First-principles data

| Formula | Symmetry | Functional | Formation enthalpy [eV/atom] |
|---|---|---|---|
| tetragonal Sc₆CuAuAl₄ intermetallic | I4/mmm | r2SCAN+rVV10 | -0.52 |